Relaxed structures from a DFT study of these cases:
- C on O's site with added H near the interface of amorphous HfO2 on amorphous InGaZnO4
- C on O's site near the interface of amorphous HfO2 on amorphous InGaZnO4

They can include metastable forms and reference structures, such as a clean host or a free molecule. Learned potentials proposed many of the starting structures, and made any amorphous part.

A periodic cell (CGa20HHf40In20O159Zn20, net moment 1 μB), relaxed in r2SCAN:
261
Lattice="11 0 0 0 11 0 0 0 26.3517" pbc="T T T"
O 7.853 1.079 0.057
O 6.045 8.435 0.102
In 1.718 9.346 0.21
O 4.38 5.738 0.424
O 5.154 0.137 0.465
O 3.429 8.302 0.649
Ga 0.876 4.375 0.696
O 10.367 5.625 0.842
In 9.526 2.212 0.868
Zn 5.23 2.081 1.002
O 0.203 7.991 1.104
O 7.62 9.815 1.528
O 7.203 5.509 1.633
Zn 6.98 7.58 1.622
In 4.806 9.617 1.82
In 9.697 9.62 1.832
O 0.748 10.35 1.791
In 1.889 1.078 1.904
Zn 7.254 0.662 2.043
O 0.742 2.875 1.958
O 1.845 5.4 1.969
O 3.65 2.198 2.195
Ga 9.007 5.548 2.21
In 3.622 6.644 2.175
O 8.793 7.507 2.342
O 6.586 2.514 2.387
Ga 0.651 6.809 2.466
O 9.241 0.907 2.6
O 9.2 3.688 2.619
O 5.321 7.793 2.776
Zn 2.965 3.829 2.894
Zn 6.22 4.355 2.88
O 3.178 10.47 2.869
O 1.978 7.872 3.12
O 5.834 10.934 3.357
O 4.511 4.943 3.475
O 10.466 5.91 3.578
Ga 1.532 9.649 3.576
Zn 4.214 0.987 3.717
Zn 8.082 2.53 3.835
In 0.103 3.867 3.76
O 10.397 9.408 3.856
O 1.238 0.677 4.082
O 7.531 5.95 4.447
In 10.184 0.474 4.528
In 9.074 7.631 4.499
O 1.993 4.002 4.584
In 5.706 7.209 4.751
Ga 6.816 10.418 4.796
O 7.208 8.68 4.92
O 3.583 6.818 5.006
O 8.16 0.704 5.189
O 10.207 2.684 5.189
O 6.817 3.271 5.161
O 3.742 1.78 5.406
O 1.957 9.436 5.487
In 3.637 4.797 5.57
Ga 7.254 4.877 5.919
In 2.023 0.672 6.086
Zn 5.426 2.195 6.105
Ga 2.893 8.011 6.182
O 5.968 0.124 6.295
O 5.612 5.652 6.348
C 9.981 7.564 6.41
O 10.933 10.935 6.464
Zn 0.227 8.999 6.602
O 4.715 8.512 6.657
Ga 10.688 3.008 6.933
Ga 7.747 1 7.041
Ga 4.873 10.172 7.424
O 0.147 4.675 7.513
O 8.265 5.041 7.507
Ga 9.93 6.061 7.53
O 3.354 4.439 7.614
O 1.045 1.929 7.651
O 6.466 2.221 7.748
O 9.195 2.195 7.75
Zn 5.208 6.973 7.719
O 2.07 7.397 7.676
O 3.147 10.753 7.701
O 8.466 10.603 8.026
Zn 1.808 5.556 8.144
H 7.624 6.646 8.16
In 10.397 0.412 8.46
O 7.042 7.299 8.601
O 0.591 9.572 8.798
In 7.817 3.45 8.928
O 5.755 10.374 9.004
Zn 2.054 2.232 9.211
Ga 2.38 9.961 9.222
Ga 4.224 4.473 9.315
In 7.571 9.244 9.258
Zn 5.527 1.349 9.446
O 4.522 6.4 9.354
O 10.26 6.619 9.353
O 3.96 2.624 9.604
O 6.114 4.463 10.029
Ga 10.907 8.296 9.969
O 3.639 8.871 10
O 2.422 5.327 10.16
O 2.18 0.409 10.309
O 7.181 1.951 10.297
O 10.088 0.927 10.427
Ga 3.109 7.113 10.547
O 9.275 9.002 10.541
O 8.997 3.938 10.632
In 6.28 6.549 10.653
Ga 9.649 5.652 10.796
O 1.359 2.692 10.99
O 1.37 7.885 11.049
O 6.471 8.704 11.01
Ga 4.903 9.786 11.101
O 5.096 0.603 11.306
In 8.309 0.649 11.387
Zn 0.657 0.573 11.561
In 3.423 1.769 11.602
O 8.184 6.43 11.579
Zn 6.79 3.338 11.714
Ga 1.721 4.347 11.676
O 0.01 5.162 11.922
O 4.5 6.724 11.923
O 3.513 3.849 12.19
In 9.879 3.198 12.464
In 8.62 8.426 12.52
O 0.236 9.912 12.556
O 4.249 9.382 12.794
O 7.928 2.147 12.912
Ga 4.445 5.194 12.913
Ga 1.04 8.297 12.942
O 8.051 10.459 13.012
O 6.195 4.537 13.139
O 10.781 1.52 13.205
O 2.65 0.963 13.343
O 10.383 7.442 13.345
O 2.003 6.67 13.439
Zn 5.533 8.239 13.523
O 1.182 3.884 13.61
Zn 7.775 5.776 13.725
O 7.237 7.606 13.802
O 9.385 4.579 13.988
Zn 10.275 10.691 13.968
Hf 0.227 5.694 14.131
Zn 3.289 10.277 14.168
Hf 1.437 2.082 14.473
Hf 7.416 0.956 14.632
O 4.255 5.498 14.736
O 1.843 8.839 14.721
O 5.652 2.247 15.066
Hf 2.98 7.123 15.264
O 4.709 8.199 15.331
Hf 5.677 4.224 15.405
O 8.966 10.871 15.387
O 0.667 0.298 15.517
O 8.421 2.345 15.726
O 7.348 5.197 15.674
O 6.082 10.818 15.717
O 2.88 2.601 15.843
O 1.645 5.642 15.826
O 0.09 2.781 15.925
O 10.194 6.005 15.905
O 3.35 10.712 16.065
Hf 9.19 4.255 16.2
Hf 4.518 1.253 16.522
Hf 9.999 1.151 16.576
Hf 1.304 9.723 16.715
Hf 5.835 9.037 16.784
O 7.513 8.046 16.914
O 2.395 7.847 17.127
O 10.797 8.255 17.119
O 5.381 4.278 17.333
Hf 0.591 6.407 17.442
Hf 1.763 3.351 17.472
O 10.88 4.333 17.647
O 10.475 10.598 17.819
O 5.088 7.406 17.914
O 5.849 1.471 18.026
O 8.304 4.613 17.959
Hf 6.745 6.105 18.145
Hf 9.035 8.755 18.129
O 9.328 1.982 18.296
O 3.466 2.278 18.257
O 2.239 10.261 18.348
O 2.107 5.145 18.546
O 5.093 9.927 18.519
O 7.949 10.401 18.546
O 1.022 1.975 18.642
Hf 3.541 8.5 19.009
Hf 5.21 3.215 19.148
O 8.114 7.185 19.189
Hf 9.823 3.783 19.305
O 10.585 6.131 19.31
Hf 9.665 0.422 19.639
Hf 6.306 0.256 19.741
Hf 2.554 0.844 19.674
O 5.842 5.29 19.694
O 1.661 7.776 19.677
O 9.974 8.937 19.964
O 6.839 2.507 20.154
O 4.556 1.281 20.362
Hf 1.383 5.77 20.367
O 8.633 4.787 20.537
O 0.51 0.173 20.601
O 4.261 7.599 20.649
O 2.995 9.931 20.605
O 0.424 4.037 20.71
O 9.688 2.206 20.757
O 4.152 3.84 20.777
O 8.101 0.178 20.91
Hf 9.257 6.704 20.907
Hf 0.791 9.128 21.028
O 2.266 2.003 21.366
O 5.977 9.935 21.433
Hf 4.671 5.728 21.581
Hf 7.522 3.552 21.726
O 0.162 7.036 21.738
O 7.897 7.845 21.843
Hf 0.379 2.243 21.863
O 2.547 5.941 21.977
Hf 4.178 9.24 22.249
Hf 4.117 2.345 22.31
O 6.513 5.218 22.274
Hf 7.892 9.793 22.387
O 2.076 8.701 22.591
O 10.059 9.571 22.554
O 4.023 0.24 22.827
O 8.962 5.672 22.849
O 6.149 2.43 22.864
O 5.085 7.405 23.08
O 4.152 4.306 23.198
O 8.694 2.923 23.251
O 0.612 0.826 23.436
Hf 1.533 6.975 23.441
O 0.398 3.413 23.499
Hf 7.247 6.744 23.545
O 8.504 0.141 24.001
O 7.25 8.779 24.108
O 3.256 2.14 24.276
Hf 9.691 4.44 24.332
Hf 10.388 10.443 24.358
O 3.953 9.287 24.497
O 6.11 0.321 24.561
Hf 7.295 2.012 24.572
O 0.095 6.039 24.581
O 2.954 6.359 24.692
Hf 4.112 0.265 24.859
O 5.887 5.858 24.867
O 0.602 8.651 24.864
Hf 1.196 2.083 24.991
Hf 4.005 4.373 25.166
O 8.482 6.37 25.242
Hf 4.583 7.444 25.306
O 8.247 3.615 25.613
O 5.57 3.086 25.713
Hf 10.153 7.296 25.846
Hf 7.26 10.043 25.784
O 10.765 0.843 25.889
O 10.752 3.375 25.901
O 9.291 9.277 25.895
O 2.264 3.711 25.995
O 2.366 0.42 26.087
Zn 6.875 4.87 26.211

A periodic cell (CGa20HHf40In20O159Zn20, net moment 1 μB), relaxed in r2SCAN:
261
Lattice="11 0 0 0 11 0 0 0 26.3517" pbc="T T T"
O 7.851 1.084 0.068
O 6.058 8.456 0.098
In 1.722 9.363 0.213
O 4.418 5.738 0.437
O 5.158 0.132 0.469
O 3.439 8.321 0.645
Ga 0.892 4.385 0.688
In 9.542 2.207 0.829
O 10.379 5.653 0.82
Zn 5.192 2.063 0.976
O 0.206 7.996 1.104
O 7.668 9.82 1.523
O 7.242 5.585 1.57
Zn 6.992 7.649 1.64
In 4.79 9.638 1.846
In 9.724 9.565 1.831
O 0.743 10.365 1.789
In 1.9 1.079 1.943
O 1.854 5.431 1.934
O 0.779 2.892 1.969
Zn 7.238 0.652 2.051
O 3.662 2.202 2.234
Ga 9.03 5.604 2.204
In 3.62 6.668 2.159
O 6.543 2.575 2.342
O 8.793 7.532 2.391
O 9.256 3.753 2.516
Ga 0.665 6.816 2.477
Zn 6.087 4.425 2.563
O 9.172 1.041 2.68
O 5.322 7.803 2.776
Zn 2.94 3.852 2.872
O 3.183 10.493 2.907
O 1.994 7.882 3.119
O 4.513 4.962 3.434
O 5.856 10.96 3.356
Zn 8.095 2.631 3.595
O 10.475 5.924 3.585
Ga 1.54 9.646 3.613
Zn 4.238 1.011 3.786
In 0.078 3.856 3.772
O 10.405 9.391 3.849
O 1.21 0.639 4.097
O 7.553 5.88 4.429
O 1.966 4.085 4.543
In 9.066 7.64 4.544
In 10.159 0.431 4.556
In 5.712 7.08 4.721
O 7.135 8.615 4.949
Ga 6.697 10.354 4.879
O 3.612 6.764 5.019
O 10.26 2.643 5.237
O 8.17 0.424 5.31
O 7.295 3.043 5.304
O 3.573 1.896 5.41
O 2.031 9.406 5.497
In 3.61 4.739 5.594
Ga 7.319 4.794 5.889
In 1.97 0.591 6.115
O 5.595 0.062 6.165
Ga 2.977 7.975 6.202
O 5.627 5.453 6.308
Ga 7.798 1.718 6.545
C 9.873 7.614 6.495
O 10.949 10.825 6.48
Zn 4.98 1.951 6.562
O 4.751 8.359 6.784
Zn 0.367 8.82 6.779
Ga 10.697 3.088 6.973
H 8.821 9.726 7.175
O 0.054 4.769 7.543
O 8.292 4.85 7.471
Ga 4.87 10.036 7.494
O 3.24 4.421 7.626
Ga 9.706 6.115 7.641
O 1.909 7.454 7.581
O 0.992 1.92 7.669
O 6.402 2.234 7.717
O 9.173 2.19 7.738
Zn 5.554 6.829 7.731
O 3.153 10.728 7.746
O 8.565 10.279 7.934
Zn 1.726 5.611 8.141
In 10.358 0.404 8.411
O 7.166 7.171 8.737
O 0.575 9.573 8.862
In 7.762 3.47 8.997
O 5.828 10.352 9.008
Zn 2.038 2.224 9.205
Ga 4.16 4.47 9.316
O 4.502 6.362 9.283
In 7.546 9.085 9.314
Ga 2.367 9.957 9.27
O 10.24 6.652 9.426
Zn 5.546 1.282 9.472
O 3.962 2.589 9.549
O 3.662 8.866 9.991
O 6.068 4.409 10.088
Ga 10.879 8.327 10.061
O 2.391 5.34 10.156
O 2.175 0.413 10.337
O 7.19 1.91 10.29
O 10.053 0.906 10.377
Ga 3.137 7.103 10.53
O 8.989 3.948 10.649
In 6.301 6.527 10.602
O 9.252 9.037 10.645
Ga 9.619 5.671 10.846
O 1.351 2.698 10.98
O 1.395 7.901 11.063
O 6.462 8.713 11.135
Ga 4.894 9.768 11.145
O 5.083 0.588 11.323
In 8.309 0.599 11.394
Zn 0.622 0.591 11.538
In 3.412 1.77 11.59
Zn 6.748 3.297 11.741
Ga 1.704 4.352 11.676
O 8.157 6.405 11.676
O 10.994 5.157 11.948
O 4.519 6.705 11.897
O 3.518 3.854 12.139
In 9.842 3.2 12.483
In 8.576 8.416 12.59
O 0.271 9.932 12.565
O 4.189 9.345 12.806
O 7.915 2.131 12.905
Ga 4.448 5.183 12.9
Ga 1.056 8.305 12.951
O 8.05 10.469 13.058
O 10.781 1.529 13.192
O 6.184 4.508 13.173
O 2.676 0.983 13.357
O 2.005 6.669 13.447
O 10.392 7.454 13.358
Zn 5.509 8.205 13.498
O 1.209 3.894 13.61
Zn 7.753 5.772 13.735
O 7.212 7.608 13.892
O 9.383 4.577 14.01
Zn 10.292 10.69 13.975
Hf 0.227 5.698 14.137
Zn 3.276 10.282 14.176
Hf 1.445 2.092 14.466
Hf 7.426 0.943 14.644
O 4.246 5.488 14.725
O 1.836 8.834 14.738
O 5.662 2.24 15.072
Hf 2.981 7.114 15.264
O 4.702 8.19 15.33
Hf 5.67 4.218 15.404
O 8.984 10.864 15.403
O 0.679 0.301 15.517
O 8.44 2.341 15.726
O 7.341 5.191 15.698
O 6.089 10.81 15.721
O 2.889 2.6 15.842
O 1.648 5.632 15.834
O 0.102 2.785 15.924
O 10.198 6.005 15.916
O 3.354 10.706 16.071
Hf 9.194 4.252 16.205
Hf 4.524 1.246 16.52
Hf 10.017 1.152 16.579
Hf 1.309 9.719 16.714
Hf 5.841 9.021 16.768
O 7.522 8.038 16.921
O 2.401 7.838 17.132
O 10.805 8.251 17.125
O 5.372 4.271 17.335
Hf 0.601 6.404 17.445
Hf 1.771 3.348 17.467
O 10.889 4.329 17.65
O 10.488 10.595 17.824
O 5.096 7.394 17.909
O 5.858 1.465 18.022
O 8.313 4.603 17.972
Hf 6.759 6.096 18.134
Hf 9.043 8.75 18.128
O 9.338 1.979 18.299
O 3.473 2.269 18.254
O 2.247 10.25 18.35
O 2.12 5.136 18.549
O 5.106 9.917 18.508
O 1.03 1.967 18.637
O 7.965 10.399 18.552
Hf 3.555 8.491 18.998
Hf 5.217 3.21 19.141
O 8.13 7.174 19.184
Hf 9.837 3.781 19.308
O 10.601 6.119 19.316
Hf 9.674 0.42 19.636
Hf 6.316 0.251 19.731
Hf 2.566 0.837 19.664
O 5.857 5.281 19.691
O 1.676 7.765 19.675
O 9.987 8.917 19.968
O 6.849 2.5 20.143
O 4.566 1.276 20.356
Hf 1.399 5.758 20.368
O 8.655 4.785 20.549
O 0.518 0.167 20.603
O 4.274 7.592 20.641
O 3.008 9.924 20.599
O 0.443 4.026 20.714
O 9.7 2.201 20.758
O 4.16 3.837 20.773
O 8.111 0.181 20.91
Hf 9.277 6.71 20.902
Hf 0.812 9.118 21.016
O 2.28 1.993 21.358
O 5.989 9.931 21.424
Hf 4.687 5.722 21.57
Hf 7.528 3.543 21.711
O 0.183 7.036 21.738
O 7.907 7.851 21.831
Hf 0.395 2.224 21.855
O 2.566 5.936 21.978
Hf 4.193 9.238 22.237
Hf 4.126 2.341 22.303
O 6.529 5.215 22.268
Hf 7.903 9.799 22.384
O 2.092 8.702 22.585
O 10.062 9.57 22.556
O 4.041 0.235 22.819
O 6.157 2.422 22.855
O 8.982 5.687 22.851
O 5.1 7.408 23.069
O 8.696 2.923 23.241
O 4.169 4.302 23.199
O 0.629 0.821 23.441
Hf 1.562 6.975 23.435
O 0.411 3.401 23.49
Hf 7.257 6.754 23.518
O 8.512 0.141 24.008
O 7.253 8.782 24.1
O 3.255 2.126 24.258
Hf 9.725 4.425 24.298
Hf 10.4 10.44 24.352
O 3.964 9.286 24.488
O 6.12 0.317 24.563
Hf 7.284 2.021 24.572
O 0.117 6.035 24.56
O 2.978 6.368 24.702
O 5.893 5.863 24.848
Hf 4.121 0.262 24.85
O 0.625 8.654 24.862
Hf 1.223 2.082 24.993
Hf 4.042 4.381 25.168
O 8.488 6.385 25.235
Hf 4.603 7.459 25.302
O 8.28 3.611 25.602
O 5.574 3.054 25.684
Hf 10.179 7.292 25.822
Hf 7.282 10.045 25.776
O 10.77 0.851 25.888
O 10.782 3.388 25.894
O 9.306 9.267 25.88
O 2.295 3.713 25.994
O 2.381 0.429 26.093
Zn 7.014 4.975 26.129

A periodic cell (CGa20HHf40In20O159Zn20, net moment 1 μB), relaxed in r2SCAN:
261
Lattice="11 0 0 0 11 0 0 0 26.3517" pbc="T T T"
O 7.865 1.053 0.049
O 6.062 8.414 0.101
In 1.742 9.335 0.204
O 4.395 5.726 0.434
O 5.181 0.1 0.455
Ga 0.896 4.363 0.711
O 3.445 8.282 0.666
In 9.51 2.21 0.865
O 10.403 5.633 0.897
Zn 5.244 2.04 0.982
O 0.224 7.997 1.101
O 7.64 9.792 1.53
Zn 7.007 7.56 1.608
O 7.206 5.473 1.683
In 4.829 9.59 1.818
In 9.719 9.621 1.816
O 0.762 10.343 1.796
In 1.898 1.076 1.891
O 0.785 2.883 1.989
O 1.871 5.396 1.972
Zn 7.268 0.618 2.054
O 3.676 2.176 2.188
Ga 9.014 5.541 2.247
In 3.654 6.623 2.21
O 6.643 2.461 2.326
O 8.816 7.49 2.327
Ga 0.665 6.79 2.445
O 9.252 0.904 2.63
O 9.237 3.69 2.638
O 5.372 7.775 2.777
O 3.192 10.469 2.834
Zn 2.955 3.797 2.884
Zn 6.198 4.245 2.855
O 1.983 7.855 3.128
O 5.844 10.898 3.377
O 4.524 4.889 3.454
O 10.491 5.946 3.634
Ga 1.572 9.645 3.551
Zn 4.222 0.96 3.711
Zn 8.136 2.482 3.829
In 0.112 3.861 3.795
O 10.407 9.37 3.854
O 1.227 0.664 4.089
O 7.688 5.981 4.528
In 9.18 7.651 4.482
In 10.189 0.427 4.574
O 2.006 4.019 4.58
In 5.821 7.174 4.737
Ga 6.825 10.394 4.822
O 3.698 6.821 4.91
O 7.289 8.669 4.931
O 6.783 3.262 5.047
O 8.166 0.672 5.228
O 10.186 2.659 5.2
O 3.742 1.76 5.392
O 2.065 9.458 5.422
In 3.664 4.81 5.548
Ga 7.279 4.809 5.896
In 2.024 0.661 6.084
Zn 5.437 2.164 6.067
Ga 3.005 8.013 6.068
O 5.955 0.077 6.316
O 5.648 5.608 6.314
O 10.956 10.761 6.481
C 9.706 7.699 6.611
O 4.734 8.461 6.72
Zn 0.446 8.838 6.662
Ga 10.602 3.049 6.958
Ga 7.722 0.955 7.085
H 9.026 8.425 7.071
O 1.765 7.405 7.287
O 8.31 4.837 7.429
O 0.041 4.753 7.465
Ga 4.856 10.137 7.468
O 0.984 1.926 7.605
O 3.27 4.52 7.573
Ga 9.722 6.08 7.643
O 6.446 2.216 7.718
Zn 5.529 6.952 7.735
O 3.121 10.729 7.704
O 9.177 2.133 7.775
Zn 1.711 5.604 8.085
O 8.435 10.558 8.06
In 10.381 0.359 8.442
O 7.157 7.272 8.714
O 0.584 9.511 8.83
In 7.774 3.435 8.941
O 5.72 10.404 9.044
Zn 1.988 2.27 9.175
Ga 4.172 4.527 9.268
O 4.48 6.434 9.267
In 7.521 9.194 9.301
Ga 2.354 9.999 9.255
Zn 5.47 1.381 9.446
O 10.268 6.622 9.407
O 3.902 2.67 9.547
O 6.067 4.463 10.019
O 3.615 8.894 9.992
O 2.364 5.391 10.108
Ga 10.878 8.309 10.072
O 2.121 0.463 10.289
O 7.145 1.938 10.295
O 10.076 0.909 10.406
O 8.955 3.952 10.644
In 6.298 6.579 10.568
Ga 3.127 7.131 10.554
O 9.254 9.02 10.61
Ga 9.592 5.673 10.833
O 1.319 2.751 10.958
O 1.379 7.901 11.085
O 6.45 8.768 11.117
Ga 4.878 9.831 11.108
O 5.019 0.656 11.306
In 8.301 0.646 11.376
Zn 0.624 0.592 11.57
In 3.362 1.836 11.576
Ga 1.68 4.407 11.644
Zn 6.765 3.348 11.708
O 8.141 6.429 11.652
O 10.973 5.188 11.94
O 4.518 6.734 11.887
O 3.471 3.915 12.141
In 9.845 3.217 12.484
In 8.569 8.438 12.567
O 0.252 9.934 12.574
O 4.188 9.392 12.783
O 7.909 2.156 12.904
Ga 4.444 5.215 12.897
Ga 1.037 8.314 12.97
O 8.059 10.493 13.037
O 10.759 1.536 13.204
O 6.173 4.526 13.154
O 2.623 1 13.326
O 10.372 7.466 13.368
O 1.994 6.676 13.452
Zn 5.5 8.25 13.48
O 1.161 3.899 13.607
Zn 7.739 5.796 13.735
O 7.199 7.632 13.867
O 9.364 4.596 14.008
Zn 10.252 10.702 13.968
Hf 0.211 5.71 14.143
Zn 3.259 10.31 14.156
Hf 1.418 2.105 14.474
Hf 7.408 0.964 14.634
O 4.242 5.505 14.725
O 1.83 8.845 14.74
O 5.642 2.252 15.068
Hf 2.975 7.127 15.269
O 4.694 8.207 15.319
Hf 5.66 4.23 15.403
O 8.953 10.874 15.404
O 0.655 0.309 15.522
O 8.415 2.352 15.729
O 7.329 5.204 15.696
O 6.073 10.823 15.719
O 2.868 2.61 15.845
O 1.637 5.645 15.837
O 0.073 2.79 15.932
O 10.186 6.012 15.924
O 3.333 10.727 16.056
Hf 9.181 4.26 16.208
Hf 4.511 1.256 16.521
Hf 9.991 1.153 16.581
Hf 1.299 9.732 16.715
Hf 5.832 9.03 16.766
O 7.512 8.046 16.924
O 2.393 7.849 17.137
O 10.797 8.258 17.131
O 5.362 4.27 17.334
Hf 1.758 3.353 17.478
Hf 0.592 6.411 17.452
O 10.879 4.336 17.657
O 10.474 10.602 17.83
O 5.084 7.399 17.905
O 5.844 1.466 18.028
O 8.3 4.61 17.974
Hf 6.746 6.104 18.139
Hf 9.034 8.754 18.136
O 9.325 1.985 18.307
O 3.461 2.273 18.26
O 2.244 10.26 18.349
O 5.096 9.918 18.512
O 2.11 5.141 18.555
O 7.955 10.404 18.558
O 1.018 1.977 18.654
Hf 3.542 8.495 19.004
Hf 5.208 3.211 19.146
O 8.116 7.178 19.191
Hf 9.825 3.786 19.313
O 10.587 6.122 19.323
Hf 9.662 0.426 19.644
Hf 6.303 0.249 19.738
Hf 2.553 0.84 19.675
O 5.843 5.285 19.693
O 1.662 7.768 19.682
O 9.974 8.919 19.975
O 6.838 2.499 20.151
O 4.553 1.272 20.364
Hf 1.388 5.764 20.376
O 0.506 0.169 20.608
O 8.641 4.786 20.559
O 2.993 9.922 20.607
O 0.429 4.03 20.722
O 4.264 7.593 20.65
O 9.682 2.208 20.771
O 4.155 3.833 20.782
O 8.1 0.176 20.918
Hf 9.261 6.707 20.912
Hf 0.795 9.12 21.032
O 2.267 1.995 21.373
O 5.978 9.924 21.434
Hf 4.68 5.72 21.581
Hf 7.522 3.535 21.723
O 0.168 7.028 21.75
O 7.891 7.836 21.846
Hf 0.38 2.236 21.866
O 2.554 5.934 21.985
Hf 4.18 9.223 22.245
Hf 4.118 2.336 22.31
O 6.521 5.207 22.278
Hf 7.893 9.785 22.387
O 2.081 8.69 22.596
O 10.064 9.559 22.56
O 4.023 0.223 22.827
O 6.15 2.414 22.862
O 8.973 5.682 22.874
O 5.093 7.392 23.086
O 4.16 4.295 23.204
O 8.685 2.927 23.266
O 0.614 0.819 23.444
Hf 1.537 6.966 23.448
O 0.392 3.401 23.511
Hf 7.253 6.732 23.551
O 8.51 0.129 24
O 7.263 8.765 24.113
O 3.256 2.125 24.275
Hf 9.694 4.431 24.343
Hf 10.392 10.433 24.359
O 3.952 9.27 24.509
O 6.116 0.306 24.551
Hf 7.289 2.006 24.578
O 0.102 6.028 24.603
O 2.96 6.345 24.7
Hf 4.118 0.249 24.852
O 5.897 5.838 24.876
O 0.609 8.64 24.868
Hf 1.2 2.077 24.995
Hf 4.02 4.359 25.171
O 8.486 6.346 25.278
Hf 4.588 7.425 25.316
O 8.258 3.597 25.642
O 5.58 3.058 25.701
Hf 7.264 10.032 25.78
O 10.771 0.84 25.901
O 10.761 3.377 25.923
Hf 10.161 7.287 25.86
O 9.301 9.267 25.898
O 2.279 3.694 26.003
O 2.377 0.409 26.09
Zn 6.907 4.884 26.229
